Calculated properties

## AlCu, (100) film, about 9 Å thick
DFT-r2SCAN results
work function: 4.0 eV

## CdZnSb3I (Cc), (010) surface, 15.0 Å film
PET-MAD-S 1.6+D3(BJ) (machine-learned potential) results
surface energy: 0.7 J/m²

## CuAu-ordered GaSb0.5As0.5
PET-OMat-S (machine-learned potential) results
elastic Debye temperature: 278.7 K

## In3Al2P3As2 (R3m)
MACE-MPA-0 (machine-learned potential) results
remark: without LO-TO splitting
highest zone-center phonon frequency: 409 cm⁻¹

## AuCu3Sn4 (P2/m)
DFT-PBEsol results
density of states within about 0.4 eV of the Fermi level: 0.365 states/eV per atom

## ordered Mo0.5W0.5O3 (P4mm)
DFT-r2SCAN results
lattice constant a: 5.296 Å
lattice constant c: 4.013 Å

## Cr2SbTe (P-6m2), (11-20)-oriented surface, thickness t = 4.0 Å
DFT-PBEsol results
surface energy: 0.7 J/m²

## TaNbV2O10 (P1)
PET-OMAD-S (machine-learned potential) results
bulk modulus: 138 GPa

## CdHg2S3 (P3m1), (11-20)-oriented surface, thickness t = 8.5 Å
DFT-HSE06 results
electron affinity: 4.6 eV

## TaWMo (Fmm2)
DFT-PBE results
remark: doubtful: it includes the strain energy of another functional's geometry
formation energy: 0.0 eV per atom

## HfGeO4 (C2/c), neutral germanium monovacancy, 24-atom supercell, referenced to the pure elements
DFT (LDA) results
remark: doubtful: it includes the strain energy of another functional's geometry
formation energy: 12.2 eV

## TaNbC, (11-20) slab, t ≈ 9 Å, outermost Ta atoms replaced with Hf
DFT-PBEsol results
computed band gap: 0.0 eV

## ordered Si1.5Ge0.5C (C222_1), (110)-oriented surface, thickness t = 13.6 Å
DFT-PBE results
ionization potential: 4.6 eV

## TiReSi (P31m), molybdenum-for-rhenium substitution, site fraction 1/9
PET-OMat-S (machine-learned potential) results
substitution energy: 0.2 eV

## rutile-type CaBr2, (001)-oriented surface, thickness t = 6.6 Å
DFT-r2SCAN results
ionization potential: 6.5 eV

## Au
EAM (force field) results
shear modulus (Hill average): 27.53 GPa
Young's modulus (Hill average): 78.30 GPa
elastic constant C11: 186.5 GPa
elastic constant C12: 157.5 GPa
elastic constant C44: 42.21 GPa
highest zone-centre vibration of the computed cell: 121.1 cm⁻¹
experiment: shear modulus = 27 GPa (fcc), Young's modulus = 74.5 GPa (electrodeposit), C11 = 192.3 GPa (fcc, 298 K), C12 = 162 GPa (cubic, 298 K), C44 = 42 GPa (fcc, 298 K)